Computed values

Formula & Symmetry & Case & Method & Electron affinity [eV] \\
\hline
AsGa3P2(11-20) surface & P3m1, trigonal & film 3.9 angstroms in thickness & DFT (r2SCAN) & 3.7 \\
Bi2OS2 & - & sheet & HSE06+D3(BJ) & 3.1 \\
ordered HgSe0.2Te0.8(010) surface & Cm, monoclinic & film 6.8 angstroms in thickness & DFT (PBEsol) & 4.3 \\
ordered In0.5Ga0.5S0.5Se0.5 & R3m, rhombohedral & 2D form, 1-layer & HSE06@PBE & 4.2 \\